DFT results

| formula | case | theory | remark | quadrupole coupling C_Q of ¹⁷O [MHz] | field-gradient asymmetry η |
|---|---|---|---|---|---|
| amorphous InGaZnO4 with a low mass density of 4.75 g cm⁻³ | O atom (bonded to 2 In and 1 Ga; 2.95 Å from the defect) at interstitial H (charge +1; as a hydroxyl; nearest metals In at 2.5 Å, In at 2.5 Å, Zn at 2.6 Å, In at 2.7 Å and In at 2.7 Å) | r2SCAN | such values missed their lab check; a learned potential made the glass | 4.63 | 0.27 |
| amorphous ternary oxide containing indium and gallium in a mole ratio of 1 to 5 | O atom (neighbours Ga at 1.86 Å (which has 4 O), Ga at 1.88 Å (4 O), Ga at 1.96 Å (3 O); 2.9 Å from the defect) at an O vacancy (charge 0; the missing O was bonded to 3 Ga; nearest metals Ga at 1.4 Å, Ga at 1.5 Å, Ga at 2.3 Å, Ga at 2.7 Å and Ga at 3.4 Å) | r2SCAN | such values missed their lab check; a learned potential made the glass; includes a lasting rearrangement of the glass | 6.51 | 0.26 |